When NbMo [Cmmm] is calculated with BLYP (remark: without LO-TO splitting), the highest zone-center phonon is 221 cm⁻¹.
We ran GGA-PBE on VWN2 [Imm2] and found that its lattice constant a is 2.827 Å, its lattice constant b is 5.519 Å, its lattice constant c is 4.876 Å, its density is 11.47 g/cm³ and its mean distance to the nearest neighbour is 2.125 Å.
We ran rev-vdW-DF2 on h-BN [P63/mmc] (+1% biaxial strain in the (0001) plane) and found that its strain normal to the (0001) plane is 0.167 %.
When Ruddlesden-Popper strontium orthotitanate [I4/mmm] ((100) biaxial strain, ε = +1.5%) is calculated with r²SCAN, the energy relative to the unstrained cell is 5.412 meV/atom and the mean in-plane stress, positive in tension is 4.118 GPa.
We ran GGA-PBEsol on CaMgGe2Si2 [R3m] (-1.5% [1-100] uniaxial strain) and found that its lattice constant a is 3.802 Å, its lattice constant c is 29.65 Å, its density is 3.532 g/cm³, its mean distance to the nearest neighbour is 2.590 Å, its shortest distance from Ge to its first shell of neighbours is 2.459 Å and its longest distance from Ge to its first shell of neighbours is 2.473 Å.
When HfZrIn [Ima2] is calculated with PET-OMAD-S (machine-learned potential), the volume is 22.1 Å³ per atom.
We ran MS2 on Sn3GeO8 [C2/m] (-4.5% uniaxial strain along [100]) and found that its calculated band gap is 1.11 eV.
We ran r²SCAN on ReWSe4 [P-6m2] (remark: doubtful: it includes the strain energy of another functional's geometry) and found that its formation energy is -0.34 eV per atom.